Simulation summary

compound	symmetry	theory	remark	result
Sr2TiVN4	P4/nmm	r2SCAN meta-GGA	-	mean atomic volume 14.2 Å³ per atom
Gd₂Mg₂O₅	#2	r2SCAN meta-GGA	-	mean atomic volume 13.2 Å³ per atom
CaB₂TeO₆	#145	r2SCAN meta-GGA	-	mean atomic volume 11.8 Å³ per atom
CaCuMgVSe₄	#11	r2SCAN meta-GGA	the magnetic order is undecided	magnetization M 0.25 μB/atom